Computed values

| Compound | Space group | Method | Formation energy from the elements [eV per atom] |
|---|---|---|---|
| Sc3ZrC2Te2 | P3m1 | r2SCAN | -1.0 |
| Ce2 La1 Pb1 Sn6 | Cmmm | r2SCAN | -0.6 |
| Mg(SCN)2·4H2O | P21/c | r2SCAN+rVV10 | -0.8 |
| Cl6 Pb1 Rb1 V1 | P312 | r2SCAN+U+rVV10 | -1.6 |
| AcRuAsH | P4/nmm | r2SCAN | -0.9 |
| ordered Ba₀.₅Sr₀.₅CuAs | P-3m1 | r2SCAN | -0.9 |
| Br1 P1 Sr1 Zn1 | R-3m | r2SCAN+rVV10 | -1.4 |
| palladium diselenide | Cmce | r2SCAN+rVV10 | -0.3 |
| C16H8MnN10O4 | P21/c | r2SCAN+rVV10 | 0.0 |
| Ca3CeMn4O12 | Pm | r2SCAN+U | -2.7 |
| La2MgPt3Ga4 | P-4m2 | r2SCAN | -1.0 |
| Cs1 S3 Th1 | C2/m | r2SCAN+rVV10 | -1.8 |